Calculated properties

Crystal, Symmetry, Theory, Remark, Unit-cell parameter a [Å], Length of lattice vector b [Å], Cell length c [Å], Density [g/cm³], Average nearest-neighbor distance ⟨d_NN⟩ [Å], Minimum distance from Cr to any other atom [Å]
CrBrI₂, Ama2, r2SCAN+rVV10, not the ground state, 6.478, 6.928, 11.84, 4.823, 2.625, 2.531